According to r2SCAN molecular dynamics, the recoil ejection of H from the surface of initially bare Si(100), with buckled dimers (p(2×2)), then modified (added HCl: 5.1 per nm²) (kick along the outward normal to the H atom, which has 1 H-Si bond to the surface and lies 0.81 Å below the highest atom, 1.18 nm² cell at 0 K) (remark: not checked against measurements) has an estimated outward kinetic energy of the ejected H atom after a recoil of 3.906 eV of 0.12 eV, an estimated outward kinetic energy of the ejected H atom after a recoil of 4.121 eV of 0.14 eV and an estimated outward kinetic energy of the ejected H atom after a recoil of 5.336 eV of 1.48 eV.
According to r2SCAN molecular dynamics, the recoil ejection of H from the surface of beta-Si<sub>3</sub>N<sub>4</sub>(0001) covered with 6.0 NH<sub>2</sub> and 6.0 NH per square nanometre, then with 1.3 HF per square nanometre added (kick along the outward normal to the H atom and not to its ligands, which has 1 H-F bond to the surface or its ligands and lies 1.54 Å below the highest atom, 1.50 nm² cell at 0 K) (remark: not checked against measurements) has an estimated outward kinetic energy of the ejected H atom after a recoil of 7.174 eV of 0.48 eV and an estimated outward kinetic energy of the ejected H atom after a recoil of 7.888 eV of 1.57 eV.
At the r2SCAN molecular dynamics level, the recoil ejection of H from the surface of Si0.5Ge0.5(100)-(2×1), with one H on each dimer atom (kick along the outward normal to the H atom, which has 1 H-Si bond to the surface and lies 0.08 Å below the highest atom, 1.22 nm² cell at 0 K) (remark: not checked against measurements) shows an estimated outward kinetic energy of the ejected H atom after a recoil of 3.707 eV of 0.09 eV and an estimated outward kinetic energy of the ejected H atom after a recoil of 5.213 eV of 1.65 eV.